Task: estimate the transition-state theory on r2SCAN+rVV10 result for the reaction Hf(NMe2)4 → Hf(NMe2)3* + NMe2* (Hf(NMe2)4 = tetrakis(dimethylamido)hafnium) at a full inhibitor layer of octylphosphonic acid (bound by OctPO3H2 → PC8H18O3* + ½ H2; 5.7 per nm²), less one molecule per cell, on bare Ru(0001) (1.57 nm² cell, gas at 10 Pa) (remark: not checked against measurements; a surface atom is drawn up, over an unknown barrier; from a constrained structure, not a true saddle; the final products' energy is unknown; the reference layer relaxed to a lower form; with estimated vibrations).
Answer: log10 of the net rate per site in s⁻¹ at 150 °C, ignoring competing reactions -102.6, log10 of the net rate per site in s⁻¹ at 250 °C, ignoring competing reactions -84.2 and log10 of the net rate per site in s⁻¹ at 350 °C, ignoring competing reactions -71.8

Q: What does transition-state theory on ωB97M-V//r2SCAN+rVV10 give for the reaction HfCl4 → HfCl3* + Cl* at a full inhibitor layer of benzoic acid (bound by PhCOOH + OH* → C7H5O2* + H2O; 5.0 per nm²) on a-HfO₂ with an OH site density of 6.7 sites/nm² (surface cell area 1.19 nm², p = 10 Pa) (remark: not checked against measurements; a higher saddle may lie on the way; one patch of a glass that a learned potential made; the product can fall back, so it assumes a further step that takes 1 s; with estimated vibrations)?
A: The log10 of the net rate per site in s⁻¹ at 150 °C, ignoring competing reactions is -31.7, the log10 of the net rate per site in s⁻¹ at 250 °C, ignoring competing reactions is -28.2 and the log10 of the net rate per site in s⁻¹ at 350 °C, ignoring competing reactions is -25.9.

Q: What does transition-state theory on ωB97M-V//r2SCAN+rVV10 give for the reaction Mo(MeCp)(CO)2(NO) → Mo(MeCp)(CO)(NO)* + CO (Mo(MeCp)(CO)2(NO) = dicarbonyl(methylcyclopentadienyl)(nitrosyl)molybdenum) at a full inhibitor layer of bis(dimethylamino)dimethylsilane (bound by SiMe2(NMe2)2 + H* → SiC4H12N* + C2H7N; 2.1 per nm²), less one molecule per cell, on a-SiO₂ with an OH site density of 4.1 sites/nm² (surface cell area 1.45 nm², p = 10 Pa) (remark: not checked against measurements; one patch of a glass that a learned potential made; the reference layer relaxed to a lower form; the slab has a lower form; with estimated vibrations)?
A: The log10 of the net rate per site in s⁻¹ at 150 °C, ignoring competing reactions is -13.4, the log10 of the net rate per site in s⁻¹ at 250 °C, ignoring competing reactions is -11.2 and the log10 of the net rate per site in s⁻¹ at 350 °C, ignoring competing reactions is -9.7.

Task: estimate the transition-state theory on rev-vdW-DF2//r2SCAN+rVV10 result for the reaction MoOF3* + H2 → MoHF3(OH)* on disordered RuO2 layer on Ru(0001), with 3.8 OH per nm² (a model of ruthenium's native oxide), carrying the product of O-H* + MoOF4 → O-MoOF3* + HF (1.57 nm² cell, gas at 10 Pa) (remark: not checked against measurements; its electronic state is in doubt; one patch of a glass that a learned potential made; the product can fall back, so it assumes a further step that takes 1 s; with estimated vibrations).
Answer: log10 of the net rate per site in s⁻¹ at 150 °C, ignoring competing reactions -24.5, log10 of the net rate per site in s⁻¹ at 250 °C, ignoring competing reactions -22.1, log10 of the net rate per site in s⁻¹ at 350 °C, ignoring competing reactions -20.4 and log10 of the net rate per site in s⁻¹ at 450 °C, ignoring competing reactions -19.2